ZrHfO₄ (#7), Ti atom occupying a Hf lattice site paired with a La atom occupying a Hf lattice site, polar orthorhombic phase, Hf and Zr in alternate (001) planes, charge 0, spin 1/2, about C1 symmetry, nucleus: O with 2 Hf at 2.05 to 2.13 Å and 1 Zr at 2.18 Å, 2.68 Å from the atom with the most spin | HSE06 (remark: a lower, rearranged state exists) | oxygen-17 hyperfine interaction tensor eigenvalue closest to zero -0.10 MHz | ¹⁷O principal hyperfine coupling constant (middle by magnitude) -0.29 MHz | ¹⁷O A-tensor eigenvalue of largest magnitude -20.1 MHz | core contribution to the ¹⁷O Fermi contact term 5.49 MHz
monoclinic HfO₂ (#14), Nb atom occupying a Hf lattice site paired with a N atom occupying an O lattice site, charge -1, spin 1/2, on the O site with 4 Hf at a mean 2.20 Å, about C1 symmetry, nucleus: O with 2 Hf at 2.03 to 2.12 Å and 1 Nb at 2.10 Å, 2.1 Å from the atom with the most spin | HSE06 | oxygen-17 hyperfine interaction tensor eigenvalue closest to zero -2.13 MHz | ¹⁷O principal hyperfine coupling constant (middle by magnitude) 6.57 MHz | ¹⁷O A-tensor eigenvalue of largest magnitude 6.83 MHz | core contribution to the ¹⁷O Fermi contact term 0.90 MHz